First-principles data

Q: What does LDA give for ScTaO4 (Cmc21) (remark: doubtful: it includes the strain energy of another functional's geometry)?
A: The formation energy is -3.41 eV/atom.

Task: estimate the r²SCAN result for MoTiSi$_{2}$ (Pmn2$_{1}$) (remark: doubtful: it includes the strain energy of another functional's geometry).
Answer: formation energy -0.52 eV/atom